Computed values

The (010) surface of ScBi<sub>3</sub>Se<sub>6</sub> (P2<sub>1</sub>/m, #11) (slab thickness = 4.0 Å) was studied in HSE06, where its theoretical energy band gap equals 1.89 eV.